## bare TaN(100) (cubic, distorted), reaction Hf(NMe2)4 → C8H23HfN4* + H* (by C-H scission, on the surface's metal atoms; Hf(NMe2)4 = tetrakis(dimethylamido)hafnium), 1.54 nm² cell
RPBE//r2SCAN+rVV10 results
remark: not checked against measurements; a structure isn't fully relaxed; its electronic state is in doubt; the ideal slab's distortion is peculiar to this cell
ΔE_rxn (separated reactants → adsorbed products, surface annealed): -0.30 eV

## clean TiN(100), reaction Mo(CO)6 → Mo(CO)5* + CO* at a full inhibitor layer of butylphosphonic acid (bound by BuPO3H2 → PC4H10O3* + ½ H2; 5.6 per nm²), 1.78 nm² cell, gas at 10 Pa
transition-state theory on r2SCAN+rVV10 results
remark: not checked against measurements; a surface atom is drawn up, over an unknown barrier; from a constrained structure, not a true saddle; its electronic state is in doubt; with estimated vibrations
lg(A/s⁻¹) for the forward reaction of the adsorbed reactant, T = 250 °C: 10.6
log10[k(250 °C)/s⁻¹] for the adsorbed precursor state reacting: -73.0

## H/Ge(100)-(2×1) at one H per dimer atom, reaction Ge-H* + RuO4 → Ge-(RuO4·H)*, 1.28 nm² cell, gas at 10 Pa
transition-state theory on optB88-vdW//r2SCAN+rVV10 results
remark: r2SCAN+rVV10 missed its lab check on sticking probabilities; a lower path may exist; an electron probably moves on adsorption; the path was followed in a higher electronic state
base-10 logarithm of the per-site net rate in s⁻¹ at 150 °C, assuming no competing reactions: 4.3
base-10 logarithm of the per-site net rate in s⁻¹ at 250 °C, assuming no competing reactions: 4.2
base-10 logarithm of the per-site net rate in s⁻¹ at 350 °C, assuming no competing reactions: 4.1
base-10 logarithm of the per-site net rate in s⁻¹ at 450 °C, assuming no competing reactions: 3.6

## hydroxylated monoclinic ZrO2(-111), with 4.5 bridging OH per nm², carrying the product of Ru(chd)(CO)3 → Ru(chd)(CO)2* + CO, reaction Ru(chd)(CO)2* + H2 → RuH(CO)2(chd·H)*, 1.33 nm² cell, gas at 10 Pa
transition-state theory on rev-vdW-DF2//r2SCAN+rVV10 results
remark: not checked against measurements; other bonds change too; the adsorbed and transition states count from slightly different forms of the surface; the path runs on past a lower product; the product can fall back, so it assumes a further step that takes 1 s; the reference surface relaxed to a lower form; the saddle may be that of another motion; with estimated vibrations
base-10 logarithm of the per-site net rate in s⁻¹ at 150 °C, assuming no competing reactions: -17.8
base-10 logarithm of the per-site net rate in s⁻¹ at 250 °C, assuming no competing reactions: -16.2
base-10 logarithm of the per-site net rate in s⁻¹ at 350 °C, assuming no competing reactions: -15.2
base-10 logarithm of the per-site net rate in s⁻¹ at 450 °C, assuming no competing reactions: -14.5

## (OH + H)/Si(100)-(2×1) (1 OH and 1 H per dimer, all OH on the same side of the row), reaction O-H* + Hf(NEtMe)4 → O-Hf(NEtMe)3* + HNEtMe (Hf(NEtMe)4 = tetrakis(ethylmethylamido)hafnium), 1.18 nm² cell, gas at 10 Pa
transition-state theory on rev-vdW-DF2//r2SCAN+rVV10 results
remark: this method missed its lab check on sticking probabilities; an upper limit; no saddle was found
log10 of the reactive sticking coefficient at 250 °C: 0.0

## bare copper(111), reaction Ta(NtBu)(NMe2)3 → C10H26N4Ta* + H* (by C-H scission; Ta(NtBu)(NMe2)3 = (tert-butylimido)tris(dimethylamido)tantalum) at a full inhibitor layer of butanethiol (bound by BuSH → C4H9S* + ½ H2; 6.1 per nm²), less one molecule per cell,, 1.48 nm² cell
optB88-vdW//r2SCAN+rVV10 results
remark: not checked against measurements; a surface atom is drawn up, over an unknown barrier; an unconfirmed saddle; its electronic state is in doubt
apparent barrier (transition state vs. separated reactants): 1.69 eV
E_a from the adsorbed state: 2.63 eV
inhibitor-induced shift in transition-state energy (inhibited minus uninhibited surface, each at its best site): 2.30 eV

## bare ruthenium(0001), reaction [C9H15N2]* + HfCl4 → Cl* + [C9H15N2]HfCl3* at a full inhibitor layer of 1,3-diisopropylimidazol-2-ylidene (bound by IiPr → C9H15N2* + ½ H2; 1.9 per nm²), 1.57 nm² cell, gas at 10 Pa
transition-state theory on optB88-vdW//r2SCAN+rVV10 results
remark: not checked against measurements; with estimated vibrations
log10[k(250 °C)/s⁻¹] for the adsorbed precursor state reacting: -9.5

## a-HfO₂ slab with 6.7 surface OH per nm², tris(cyclopentadienyl)lanthanum adsorbed, 1.19 nm² cell
HSE06-D3(BJ)//r2SCAN+rVV10 results
remark: not checked against measurements; one patch of a glass that a learned potential made
energy of molecular adsorption, with negative values meaning bound: -1.85 eV

## a-SiO₂ slab with 4.1 surface OH per nm², reaction O-H* + HfCp(NMe2)3 → O-Hf(C5H5)(NMe2)2* + HNMe2 (HfCp(NMe2)3 = (cyclopentadienyl)tris(dimethylamido)hafnium) at a full inhibitor layer of (dimethylamino)dimethyl(octyl)silane (bound by SiMe2(nOct)(NMe2) + H* → SiC10H23* + C2H7N; 2.8 per nm²), 1.45 nm² cell, gas at 10 Pa
transition-state theory on rev-vdW-DF2//r2SCAN+rVV10 results
remark: not checked against measurements; from a constrained structure, not a true saddle; one patch of a glass that a learned potential made; the final products' energy is unknown; the slab has a lower form; with estimated vibrations
base-10 logarithm of the per-site net rate in s⁻¹ at 150 °C, assuming no competing reactions: -55.4
base-10 logarithm of the per-site net rate in s⁻¹ at 250 °C, assuming no competing reactions: -45.8
base-10 logarithm of the per-site net rate in s⁻¹ at 350 °C, assuming no competing reactions: -39.2

## Si₀.₅Ge₀.₅(100)-2×1 surface with one hydrogen atom bonded to each end of every dimer, reaction Ge-H* + SiH3Cl → Ge-Cl* + SiH4, 1.22 nm² cell
rev-vdW-DF2//r2SCAN+rVV10 results
remark: not checked against measurements; one random arrangement of the alloy
ΔE_rxn (separated reactants → adsorbed products): -0.14 eV
ΔE_rxn (separated reactants → separated products): 0.02 eV
desorption energy of the gaseous by-product: 0.16 eV

## a-MoO₃ with 4.1 OH/nm² (Mo native oxide model), reaction O-H* + Ru(tmm)(CO)3 → O-Ru(CO)3(tmm·H)* (Ru(tmm)(CO)3 = tricarbonyl(trimethylenemethane)ruthenium) at a full inhibitor layer of butylphosphonic acid (bound by BuPO3H2 + OH* → PC4H10O3* + H2O; 3.4 per nm²), less one molecule per cell,, 1.46 nm² cell, gas at 10 Pa
transition-state theory on HSE06-D3(BJ)//r2SCAN+rVV10 results
remark: not checked against measurements; a structure isn't fully relaxed; from a constrained structure, not a true saddle; one patch of a glass that a learned potential made; the product can fall back, so it assumes a further step that takes 1 s; the reference layer relaxed to a lower form; with estimated vibrations
base-10 logarithm of the per-site net rate in s⁻¹ at 150 °C, assuming no competing reactions: -27.0
base-10 logarithm of the per-site net rate in s⁻¹ at 250 °C, assuming no competing reactions: -24.4
base-10 logarithm of the per-site net rate in s⁻¹ at 350 °C, assuming no competing reactions: -22.6

## OH-terminated disordered RuO₂ layer on Ru(0001) at 3.8 OH/nm², modelling native ruthenium oxide, reaction O-H* + Ru(tmm)(CO)3 → O-Ru(CO)3(tmm·H)* (Ru(tmm)(CO)3 = tricarbonyl(trimethylenemethane)ruthenium) at a full inhibitor layer of butylphosphonic acid (bound by BuPO3H2 + OH* → PC4H10O3* + H2O; 3.8 per nm²), less one molecule per cell,, 1.57 nm² cell
r2SCAN+rVV10 results
remark: not checked against measurements; a surface atom is drawn up, over an unknown barrier; from a constrained structure, not a true saddle; one patch of a glass that a learned potential made; the reference layer relaxed to a lower form
E_a from the adsorbed state: 3.66 eV

## bare tungsten(110), reaction HfCl4 → HfCl3* + Cl* at a full inhibitor layer of imidazole (bound by imidazole → C3H3N2* + ½ H2; 6.1 per nm²), 1.48 nm² cell
r2SCAN+rVV10 results
remark: the inhibitors move aside, over an unknown barrier
d(Hf–Cl) of the reacting pair at the TS: 3.37 Å
d(Cl–W) of the reacting pair at the TS: 2.81 Å

## bare molybdenum(110), reaction C3H4F3S* → C3H4F3* + S* at a full inhibitor layer of CF3C2H4SH (bound by CF3C2H4SH → C3H4SF3* + ½ H2; 5.9 per nm²), 1.54 nm² cell
rev-vdW-DF2//r2SCAN+rVV10 results
remark: r2SCAN+rVV10 missed its lab check on layers' densities and losses; the products may lie far above their lowest places
E_rxn, adsorbed final state: -0.27 eV

## a-Al₂O₃ slab with 7.2 surface OH per nm², reaction GaCl3 → GaCl2* + Cl* at a full inhibitor layer of aniline (bound by aniline + OH* → C6H6N* + H2O; 4.5 per nm²), less one molecule per cell,, 1.11 nm² cell
HSE06-D3(BJ)//r2SCAN+rVV10 results
remark: not checked against measurements; one patch of a glass that a learned potential made; the slab has a lower form; the top may be a constrained point on the way into the layer
apparent barrier (transition state vs. separated reactants): -0.98 eV
inhibitor-induced shift in transition-state energy (inhibited minus uninhibited surface, each at its best site): 0.87 eV

## amorphous Si₃N₄ functionalized with fluorine at 4.3 atoms/nm² and NH at 4.3 groups/nm², bis(ethylbenzene)molybdenum adsorbed, 1.16 nm² cell
rev-vdW-DF2//r2SCAN+rVV10 results
remark: not checked against measurements; a structure isn't fully relaxed; crowded by its periodic images; one patch of a glass that a learned potential made; the slab has a lower form
energy of molecular adsorption, with negative values meaning bound: -0.82 eV

## Cu₂O(100) (5.6 bridging OH/nm², a model of copper's native oxide) after O-H* + MoOCl₄ → O-MoOCl₃* + HCl, with its product in place, reaction MoOCl3* + H2 → MoHOCl2* + HCl, 1.43 nm² cell, gas at 10 Pa
transition-state theory on HSE06-D3(BJ)//r2SCAN+rVV10 results
remark: not checked against measurements; its electronic state is in doubt; the precursor's own reaction is doubtful
base-10 logarithm of the per-site net rate in s⁻¹ at 150 °C, assuming no competing reactions: -8.8
base-10 logarithm of the per-site net rate in s⁻¹ at 250 °C, assuming no competing reactions: -6.3
base-10 logarithm of the per-site net rate in s⁻¹ at 350 °C, assuming no competing reactions: -4.7
base-10 logarithm of the per-site net rate in s⁻¹ at 450 °C, assuming no competing reactions: -3.7

## hydroxylated (0001) surface of hexagonal La₂O₃ with 10.0 OH groups per nm², reaction [C4H9S]* + Ru(EtCp)2 → EtCp* + [C4H9S]Ru(EtCp) (Ru(EtCp)2 = bis(ethylcyclopentadienyl)ruthenium) at a full inhibitor layer of butanethiol (bound by BuSH + OH* → C4H9S* + H2O; 5.8 per nm²), less one molecule per cell,, 1.20 nm² cell, gas at 10 Pa
transition-state theory on optB88-vdW//r2SCAN+rVV10 results
remark: not checked against measurements; from a constrained structure, not a true saddle; other bonds change too; the slab has a lower form; the surface has many forms, and lower ones may exist; with estimated vibrations
activation energy of the reaction from the adsorbed state, from the local Arrhenius slope at 250 °C: 6.38 eV
log10[k(250 °C)/s⁻¹] for the adsorbed precursor state reacting: -48.7
log10 of the reactive sticking coefficient at 250 °C: -57.7

## amorphous WO3 with 4.1 OH per nm² (a model of tungsten's native oxide), MoCl5 adsorbed on a full inhibitor layer of trimethoxy(propyl)silane (bound by Si(nPr)(OMe)3 + H* → SiC5H13O2* + CH4O; 2.0 per nm²), less one molecule per cell,, 1.46 nm² cell, gas at 10 Pa
transition-state theory on HSE06-D3(BJ)//r2SCAN+rVV10 results
remark: not checked against measurements; one patch of a glass that a learned potential made; with estimated vibrations
base-10 logarithm of the equilibrium fractional coverage of the intact adsorbate at 400 °C, without reactions: -5.9

## clean NiAl(110), reaction Hf(NMe2)4 → Hf(NMe2)3* + NMe2* (Hf(NMe2)4 = tetrakis(dimethylamido)hafnium) at a full inhibitor layer of butanethiol (bound by BuSH → C4H9S* + ½ H2; 6.5 per nm²), less one molecule per cell,, 0.92 nm² cell, gas at 10 Pa
transition-state theory on r2SCAN+rVV10 results
remark: not checked against measurements; a lower path may exist; a product has no bond to the surface, and might desorb; a surface atom is drawn up, over an unknown barrier; an inhibitor lifts off the surface, over an unknown barrier; an unconfirmed saddle; includes a rearrangement of the surface; the inhibitors move aside, over an unknown barrier; the product can fall back, so it assumes a further step that takes 1 s; the reference layer relaxed to a lower form; with estimated vibrations
base-10 logarithm of the per-site net rate in s⁻¹ at 150 °C, assuming no competing reactions: -38.8
base-10 logarithm of the per-site net rate in s⁻¹ at 250 °C, assuming no competing reactions: -35.2
base-10 logarithm of the per-site net rate in s⁻¹ at 350 °C, assuming no competing reactions: -32.7

## OH-terminated wz-CoO(0001), 5.7 bridge-bonded OH per nm², a model for cobalt's native oxide, dicarbonyl(cyclopentadienyl)(ethyl)ruthenium adsorbed, 1.40 nm² cell, gas at 10 Pa
transition-state theory on rev-vdW-DF2//r2SCAN+rVV10 results
remark: not checked against measurements; this method nearly closes the oxide's gap
base-10 logarithm of the equilibrium fractional coverage of the intact adsorbate at 250 °C, without reactions: -9.4

## OH-functionalized 4H-SiC(0001) with one group on each top-layer Si atom, reaction O-H* + Mo(PhEt)2 → O-Mo(PhEt)(PhEt·H)* (Mo(PhEt)2 = bis(ethylbenzene)molybdenum), 0.98 nm² cell
rev-vdW-DF2//r2SCAN+rVV10 results
remark: r2SCAN+rVV10 missed its lab check on barriers; a lower path may exist; crowded by its periodic images; on the hexagonally stacked one of this polytype's two terraces
apparent barrier (transition state vs. separated reactants): 1.61 eV

## bare NiAl(110) versus methylated amorphous SiO2 (a model of SiOCH), with 2.8 Si-CH3 and 1.4 OH per nm², initial uptake of tricarbonyl(2,3-dimethylbutadiene)ruthenium with no inhibitor, precursor at 10 Pa
transition-state theory on optB88-vdW//r2SCAN+rVV10 (no better than guessing on published processes) results
remark: r2SCAN+rVV10 missed its lab check on sticking probabilities; first steps on ideal surfaces, not a film's selectivity; one patch of a glass that a learned potential made; the limits are for a further step that takes 1 s or no time; the slab may have a lower form; this approach missed its lab check on selectivity; uptake on NiAl(110) may be too high; uptake on SiOCH may be too low
lower-bound estimate of the decadic logarithm of the uptake-rate ratio of NiAl(110) to SiOCH at 250 °C: 7.6
lower-bound estimate of the decadic logarithm of the uptake-rate ratio of NiAl(110) to SiOCH at 350 °C: 4.1
log10 of the NiAl(110)/SiOCH uptake rate ratio, upper limit, at 250 °C: 11.5
log10 of the NiAl(110)/SiOCH uptake rate ratio, upper limit, at 350 °C: 11.7

## bare cubic TaN(100), distorted versus amorphous SiO2 with 4.1 OH per nm², initial uptake of dichlorobis(cyclopentadienyl)hafnium with no inhibitor, precursor at 10 Pa
transition-state theory on r2SCAN+rVV10 (no better than guessing on published processes) results
remark: this method missed its lab check on sticking probabilities; first steps on ideal surfaces, not a film's selectivity; one patch of a glass that a learned potential made; the reference surface relaxed to a lower form; the slab has a lower form; this approach missed its lab check on selectivity; uptake on SiO2 may be too low; uptake on TaN(100) may be too high
log₁₀ of the uptake-rate ratio of TaN(100) to SiO₂ at 250 °C: 3.0
log₁₀ of the uptake-rate ratio of TaN(100) to SiO₂ at 350 °C: 3.6